WTiSn2S8 (tungsten titanium tin sulfide) [C2/m], neutral sulfur on the tin site, 24-atom supercell, referenced to the pure elements
functional: DFT-HSE06
remark: doubtful: it includes the strain energy of another functional's geometry
energy of formation: 2.82 eV

SnSi2Ge3 [Cc], neutral Sn vacancy, 36-atom cell, from the pure elements
functional: DFT-PBEsol
remark: doubtful
energy of formation: 2.46 eV

TlAsTe2 [R3m], neutral Tl vacancy, 28-atom cell, from the pure elements
functional: r2SCAN+SOC
remark: doubtful: it includes the strain energy of another functional's geometry
energy of formation: 0.70 eV

Ni12P5 [P-1], neutral Ni-on-P antisite (10-fold site), 34-atom cell, P-rich
functional: DFT-PBEsol
energy of formation: 3.24 eV

BeV2O6 (beryllium vanadium oxide) [C2], neutral interstitial vanadium, 36-atom supercell, referenced to the pure elements
functional: DFT-PBEsol
energy of formation: -1.85 eV

Ca9In4N (calcium indium nitride) [P-1], neutral indium monovacancy, 28-atom supercell, referenced to the pure elements
functional: PET-OMAD-S (machine-learned potential)
energy of formation: 1.41 eV

MgZn6O7 (magnesium zinc oxide) [Cm], neutral oxygen monovacancy (site 2 of 7), 28-atom supercell, referenced to the pure elements
functional: DFT-r2SCAN
energy of formation: 4.60 eV

Ag2AlAsS4 [P1], neutral He interstitial, 32-atom cell, from the pure elements
functional: DFT-r2SCAN
energy of formation: 0.56 eV

Mg2Sn3ZnO6 (magnesium tin zinc oxide) [Pm], neutral magnesium monovacancy (site 1 of 2), 24-atom supercell, referenced to the pure elements
functional: PET-OMat-S+D3(BJ) (machine-learned potential)
energy of formation: 5.33 eV

Hf3TiC2N2 [P4/mmm], neutral carbon monovacancy (next to 6 Hf), 32-atom supercell, referenced to the pure elements
functional: DFT-PBEsol
energy of formation: 1.72 eV

Nb6VPt intermetallic [I4/mmm], neutral vanadium on the niobium site (next to 12 Nb, 1 Pt and 1 V), 32-atom supercell, referenced to the pure elements
functional: MACE-MPA-0 (machine-learned potential)
energy of formation: 0.18 eV

PbSnSe2 (lead tin selenide), neutral lead on the tin site in a sheet, 36-atom supercell, referenced to the pure elements
functional: DFT (LDA)
remark: doubtful: it includes the strain energy of another functional's geometry
energy of formation: -0.10 eV

CuAl7 intermetallic [P4/mmm], neutral copper on the aluminum site (site 4 of 4), supercell size: 32 atoms, chemical potential limit: Al-rich
functional: SevenNet-l3i5 (machine-learned potential)
energy of formation: -0.43 eV

RbTlBr3 (rubidium thallium bromide) [R-3], neutral thallium monovacancy (site 1 of 2), 40-atom supercell, referenced to the pure elements
functional: vdW-DF2
remark: doubtful: it includes the strain energy of another functional's geometry
energy of formation: 1.72 eV

Ti3GeN [Cmcm], neutral titanium monovacancy (15-fold site), 30-atom supercell, referenced to the pure elements
functional: DFT-HSE06
remark: doubtful: it includes the strain energy of another functional's geometry
energy of formation: 3.40 eV

LiSr4B3N6 [Im-3m], neutral B vacancy, 28-atom cell, from the pure elements
functional: optB88-vdW
remark: doubtful: it includes the strain energy of another functional's geometry
energy of formation: 4.98 eV

Ti6VSb2 [P-62m], neutral Ti vacancy (13-fold site), 27-atom cell, from the pure elements
functional: SCAN+rVV10
remark: doubtful: it includes the strain energy of another functional's geometry
energy of formation: 2.46 eV

CaIn2Bi intermetallic [P4/mmm], neutral indium monovacancy, 32-atom supercell, referenced to the pure elements
functional: DFT-HSE06
remark: doubtful: it includes the strain energy of another functional's geometry
energy of formation: 0.45 eV

rutile iridium dioxide, neutral iridium monovacancy, supercell size: 24 atoms, chemical potential limit: Ir-rich
functional: DFT-PBEsol
energy of formation: 3.10 eV

CsICl6 [R-3m], neutral cesium monovacancy, 32-atom supercell, referenced to the pure elements
functional: vdW-DF3-opt1
remark: doubtful: it includes the strain energy of another functional's geometry
energy of formation: 5.92 eV

CdZnSeTe [I212121], neutral Te vacancy (site 1 of 2), 32-atom cell, from the pure elements
functional: DFT-HSE06
energy of formation: 3.09 eV

NbMoAg2Al4 intermetallic [Pmm2], neutral aluminum monovacancy (site 4 of 4), 32-atom supercell, referenced to the pure elements
functional: r2SCAN+SOC
remark: doubtful: it includes the strain energy of another functional's geometry
energy of formation: 2.92 eV

SnGe4O9 [C2], neutral interstitial germanium, 28-atom supercell, referenced to the pure elements
functional: SCAN+rVV10
remark: doubtful: it includes the strain energy of another functional's geometry
energy of formation: 1.44 eV

ZrV4Ru5 intermetallic [P4/mmm], neutral hydrogen at an interstitial site, 40-atom supercell, referenced to the pure elements
functional: DFT-r2SCAN
energy of formation: -0.38 eV

FrTl2Cl3 (francium thallium chloride) [I4/mmm], neutral chlorine monovacancy (next to 1 Fr and 5 Tl), 30-atom supercell, referenced to the pure elements
functional: DFT (LDA)
remark: doubtful: it includes the strain energy of another functional's geometry
energy of formation: 3.49 eV

MgLa2FeO6 [R-3], neutral Fe-on-Mg antisite, 40-atom cell, from the pure elements
functional: DFT-r2SCAN
remark: doubtful
energy of formation: 1.62 eV

Ti2Pt2Se5Te3 [P3m1], neutral selenium monovacancy (site 4 of 5), 36-atom supercell, referenced to the pure elements
functional: PET-OMat-S (machine-learned potential)
remark: doubtful: it includes the strain energy of another functional's geometry
energy of formation: 1.50 eV

LaScGa2 intermetallic [P4/mmm], neutral lanthanum monovacancy, 32-atom supercell, referenced to the pure elements
functional: DFT-r2SCAN
energy of formation: 1.62 eV

HfSnS2Te2 [P-3m1], neutral sulfur monovacancy, 24-atom supercell, referenced to the pure elements
functional: PET-OMAD-S (machine-learned potential)
remark: doubtful: it includes the strain energy of another functional's geometry
energy of formation: 1.61 eV

Al8As3Sb5 [Pm], neutral Al vacancy (site 4 of 6), 64-atom cell, from the pure elements
functional: WC
remark: doubtful: it includes the strain energy of another functional's geometry
energy of formation: 2.80 eV

Fe15Ni intermetallic [Pm-3m], neutral iron monovacancy (site 4 of 4), supercell size: 32 atoms, chemical potential limit: Ni-rich
functional: r2SCAN+rVV10
energy of formation: 2.20 eV

Pb2SnSeTe2 [P3m1], neutral selenium on the tin site, 24-atom supercell, referenced to the pure elements
functional: PET-OMat-S (machine-learned potential)
energy of formation: 1.68 eV